- CoNi2Si6 (P-3m1), (10-10) surface, 9.9 Å film: PET-OMat-S (machine-learned potential) surface energy 1.47 J/m²
- GeSi2C3 (P3m1, trigonal), neutral carbon-site vacancy (next to 1 Ge and 3 Si), cell size N_atoms = 24: PBE0@PBE computed E_gap (HOMO-LUMO) 0.879 eV